Computed values

We ran r²SCAN+rVV10 with HSE06 band edges on I-42d AgGaSe2(110) on Pbam Bi2Al4O9(100) and found that its valence offset (film less substrate) is 1.69 eV and its conduction offset (film less substrate) is -0.786 eV.